First-principles data

At the DFT-r2SCAN level, ScGe2 (space group Cmcm, #63) (remark: not checked against measurements) shows an a-axis ρ₀λ figure of merit in the constant-mean-free-path approximation of 12.9 ×10⁻¹⁶ Ω m², a ρ₀λ product along b (constant mean free path approximation) of 19.4 ×10⁻¹⁶ Ω m², a ρλ along the c axis at constant λ of 9.56 ×10⁻¹⁶ Ω m² and a ρλ averaged over directions at constant λ of 12.9 ×10⁻¹⁶ Ω m².
According to r²SCAN + SOC, L21 AgAuZn2 (crystal structure from r2SCAN) has a ρ₀λ product (constant mean free path approximation) of 8.70 ×10⁻¹⁶ Ω m².
At the DFT-PBEsol level, LuPdIn (space group P-62m, #189) (crystal structure from r2SCAN) shows an a-axis ρ₀λ figure of merit in the constant-mean-free-path approximation of 22.0 ×10⁻¹⁶ Ω m², a ρλ along the c axis at constant λ of 9.23 ×10⁻¹⁶ Ω m² and a ρλ product (constant mean free path, from the direction-averaged conductivity) of 15.1 ×10⁻¹⁶ Ω m².
At the DFT-HSE06 level, Zr3Al3C5 (space group P63/mmc, #194) (crystal structure from r2SCAN) shows an a-axis ρ₀λ figure of merit in the constant-mean-free-path approximation of 22.5 ×10⁻¹⁶ Ω m², a ρλ along the c axis at constant λ of 1680 ×10⁻¹⁶ Ω m² and a ρλ product (constant mean free path, from the direction-averaged conductivity) of 33.6 ×10⁻¹⁶ Ω m².
According to DFT-r2SCAN, BaRu2Ge2 (space group Fddd, #70) (r2SCAN-optimized geometry with lattice parameters a < b < c) has an a-axis ρ₀λ figure of merit in the constant-mean-free-path approximation of 53.8 ×10⁻¹⁶ Ω m², a ρ₀λ product along b (constant mean free path approximation) of 37.6 ×10⁻¹⁶ Ω m², a ρλ along the c axis at constant λ of 95.1 ×10⁻¹⁶ Ω m² and a ρλ product (constant mean free path, from the direction-averaged conductivity) of 53.9 ×10⁻¹⁶ Ω m².
At the DFT-PBEsol level, CaIn (space group I4/mmm) (r2SCAN structure) shows an a-axis ρ₀λ figure of merit in the constant-mean-free-path approximation of 34.8 ×10⁻¹⁶ Ω m², a ρλ along the c axis at constant λ of 11.1 ×10⁻¹⁶ Ω m² and a ρλ product (constant mean free path, from the direction-averaged conductivity) of 20.3 ×10⁻¹⁶ Ω m².
At the DFT-r2SCAN level, beta-brass (CuZn) (space group Pm-3m, #221) (crystal structure from r2SCAN) shows a ρ₀λ product (constant mean free path approximation) of 7.12 ×10⁻¹⁶ Ω m².
At the DFT-HSE06 level, YNi2Ge2 (space group I4/mmm, #139) (crystal structure from r2SCAN) shows an a-axis ρ₀λ figure of merit in the constant-mean-free-path approximation of 12.6 ×10⁻¹⁶ Ω m², a ρλ along the c axis at constant λ of 8.71 ×10⁻¹⁶ Ω m² and a ρλ product (constant mean free path, from the direction-averaged conductivity) of 11.0 ×10⁻¹⁶ Ω m².
According to r²SCAN + SOC, L21 YPd2In (crystal structure from r2SCAN) (remark: the lattice has imaginary phonons at 295 K in one or more functionals) has a ρ₀λ product (constant mean free path approximation) of 10.6 ×10⁻¹⁶ Ω m².
According to DFT-r2SCAN, D022 Al3Ta (space group I4/mmm, #139) (Strukturbericht D0_22) (remark: not checked against measurements) has an a-axis ρ₀λ figure of merit in the constant-mean-free-path approximation of 65.5 ×10⁻¹⁶ Ω m², a ρλ along the c axis at constant λ of 48.5 ×10⁻¹⁶ Ω m² and a ρλ averaged over directions at constant λ of 58.6 ×10⁻¹⁶ Ω m².
At the DFT-HSE06 level, Ca5Pt2 (space group C2/c, #15) (crystal structure from r²SCAN, cell edges b, c, a in order of increasing length) shows a ρλ product (constant mean free path, from the direction-averaged conductivity) of 26.2 ×10⁻¹⁶ Ω m².
At the r²SCAN + SOC level, Rh3Te4 (space group C2/m) (r2SCAN structure, axes b < c < a) shows a ρλ product (constant mean free path, from the direction-averaged conductivity) of 23.0 ×10⁻¹⁶ Ω m².
According to DFT-HSE06, Cu3Ti-type Cu3Sn (a < b setting) (remark: not checked against measurements) has an a-axis ρ₀λ figure of merit in the constant-mean-free-path approximation of 9.62 ×10⁻¹⁶ Ω m², a ρ₀λ product along b (constant mean free path approximation) of 9.73 ×10⁻¹⁶ Ω m², a ρλ along the c axis at constant λ of 10.6 ×10⁻¹⁶ Ω m² and a ρλ averaged over directions at constant λ of 9.96 ×10⁻¹⁶ Ω m².
According to LAK, Hf3Au2Al (space group Fd-3m) (r2SCAN structure) has a ρ₀λ product (constant mean free path approximation) of 27.8 ×10⁻¹⁶ Ω m².
At the DFT-r2SCAN level, hexagonal RhB (remark: not checked against measurements) shows an a-axis ρ₀λ figure of merit in the constant-mean-free-path approximation of 22.7 ×10⁻¹⁶ Ω m², a ρλ along the c axis at constant λ of 13.1 ×10⁻¹⁶ Ω m² and a ρλ averaged over directions at constant λ of 18.3 ×10⁻¹⁶ Ω m².
At the r²SCAN + SOC level, D022 NbNi3 (crystal structure from r2SCAN) shows an a-axis ρ₀λ figure of merit in the constant-mean-free-path approximation of 11.9 ×10⁻¹⁶ Ω m², a ρλ along the c axis at constant λ of 17.9 ×10⁻¹⁶ Ω m² and a ρλ product (constant mean free path, from the direction-averaged conductivity) of 13.4 ×10⁻¹⁶ Ω m².